DFT results

We ran r²SCAN on YTiRuO6 (space group P21/m) and found that its volume is 12.6 Å³ per atom.
We ran r²SCAN on YCu2Zn (space group P63/mmc) and found that its energy of formation is -0.28 eV per atom.
We ran r²SCAN+rVV10 on ZnAlAsSe (space group P3m1) and found that its net moment is 0.00 μB per atom.
When Fe2Cr2As2O9 (space group Pbam) (temperature: 300) is calculated with r²SCAN+U, the share of the heat-carrying phonons' scattering that is by four-phonon collisions at 300 K by the Boltzmann equation in r2SCAN+U is 7.0 % and the free path beyond which half of the heat is carried at 300 K by the Boltzmann equation in r2SCAN+U is 134.6 nm.